First-principles data

1. TaOI2 in C2/m, F on O's site, in equilibrium with the phases into which the crystal would decompose: r2SCAN+rVV10 with HSE06 band edges (remark: further charges may be stable) formation energy for E$_F$ in the middle of the band gap -0.16 eV
2. ZnRh2Se4 in Fd-3m, Mn on Rh's site, in the growth that favours it most: r2SCAN with HSE06 band edges formation energy for E$_F$ in the middle of the band gap 0.53 eV
3. MgZnSe$_2$ in P3m1, $\mathrm{Mn_{Mg}}$ center, Δμ at the growth limit of lowest defect ΔH$_f$: r2SCAN+rVV10 with HSE06 band edges (remark: further charges may be stable) formation energy for E$_F$ in the middle of the band gap 0.04 eV
4. wurtzite gallium nitride, $\mathrm{F_{N}}$ center, Δμ at the growth limit of lowest defect ΔH$_f$: r2SCAN with HSE06 band edges (remark: further charges may be stable) formation energy for E$_F$ in the middle of the band gap 1.07 eV
5. petedunnite (CaZnSi2O6) in C2/c, Ca on Zn's site, in the growth that favours it most: r2SCAN with HSE06 band edges formation energy for E$_F$ in the middle of the band gap 0.64 eV
6. MgAl2SiN4 in I-42m, Gd on Mg's site, in the growth that favours it most: r2SCAN with HSE06 band edges (remark: further charges may be stable) formation energy for E$_F$ in the middle of the band gap 0.94 eV
7. TiNb3O6 in R-3, Cl on O's site, site 18f at 0.08 0.24 0.17, in the growth that favours it most: r2SCAN with HSE06 band edges formation energy for E$_F$ in the middle of the band gap 1.29 eV
8. LiNbO3-type magnesium metastannate, substitutional vanadium impurity at the tin site, Δμ at the growth limit of lowest defect ΔH$_f$: r2SCAN with HSE06 band edges formation energy for E$_F$ in the middle of the band gap -0.19 eV
9. MgP$_2$O$_6$ (magnesium metaphosphate) in C2/c, $\mathrm{Cu_{Mg}}$ center, 4c site (0.25, 0.25, 0), most favorable growth conditions for this defect: r2SCAN with HSE06 band edges formation energy for E$_F$ in the middle of the band gap 0.14 eV
10. ZnInGaO4 in R3m, Mn on Zn's site, in the growth that favours it most: r2SCAN with HSE06 band edges formation energy for E$_F$ in the middle of the band gap -0.93 eV
11. CaP$_4$O$_{11}$ in Cmce, $\mathrm{Gd_{Ca}}$ center, Δμ at the growth limit of lowest defect ΔH$_f$: r2SCAN with HSE06 band edges (remark: further charges may be stable) formation energy for E$_F$ in the middle of the band gap 0.62 eV
12. Li$_6$NBr$_3$ in Ibca, $\mathrm{S_{N}}$ center, 8a site at x = 0, y = 0, z = 0, growth conditions giving the lowest defect formation energy: r2SCAN with HSE06 band edges formation energy for E$_F$ in the middle of the band gap -0.12 eV
13. Ca$_3$Al$_3$NbSi$_2$O$_{14}$ in P321, $\mathrm{V_{Nb}}$ center, Δμ at the growth limit of lowest defect ΔH$_f$: r2SCAN with HSE06 band edges formation energy for E$_F$ in the middle of the band gap 5.64 eV
14. Sc6WO12 in R-3, Mg on Sc's site, in the growth that favours it most: r2SCAN with HSE06 band edges formation energy for E$_F$ in the middle of the band gap 0.65 eV
15. trigonal lithium niobate, $\mathrm{Fe_{Nb}}$ center, Δμ at the growth limit of lowest defect ΔH$_f$: r2SCAN with HSE06 band edges (remark: further charges may be stable) formation energy for E$_F$ in the middle of the band gap 1.58 eV
16. Sr$_3$Ga$_4$O$_9$ in P-1, $\mathrm{Cl_{O}}$ center, 2i, frac. coords. 0.3 0.64 0.91, growth conditions minimizing the defect's E$_{form}$: r2SCAN with HSE06 band edges formation energy for E$_F$ in the middle of the band gap 0.64 eV